Simulation summary

Q: What does r²SCAN+rVV10 give for a neutral Se vacancy defect (next to 1 Cd and 3 Hg) in ordered Cd₀.₅Hg₀.₅Se in P3m1, #156 (supercell size: 36 atoms)?
A: The calculated max. energy gap near EF is 0.781 eV and the calculated HOMO-LUMO gap is 0.781 eV.

Q: What does rSCAN give for As substituting for Si (site 1 of 3) in open-framework Si (Si24) in Cmcm (1 in 36)?
A: The calculated max. energy gap near EF is 0.523 eV and the calculated HOMO-LUMO gap is 0.000 eV.
When undoped Si (Si24, orthorhombic, Cmcm) is measured, the band gap is 1.3 eV (direct, approximate value).

Task: estimate the PBE0 result for a neutral Sn vacancy defect in ordered Sn₀.₅Si₀.₅C in P6₃mc, #186 (supercell size: 32 atoms) (remark: doubtful: the moment doesn't fit the electron count, so bands are partly filled on this k-mesh).
Answer: calculated max. energy gap near EF 0.625 eV, calculated HOMO-LUMO gap 0.000 eV, total magnetization of the cell 1.492 μ_B and maximum atom-resolved spin moment 0.406 μ_B

Q: What does PBE+D3(BJ) give for neutral S on the Sn site in SnPt₂S₆ in P3̄m1, #164 (supercell size: 36 atoms)?
A: The calculated max. energy gap near EF is 0.267 eV and the calculated HOMO-LUMO gap is 0.267 eV.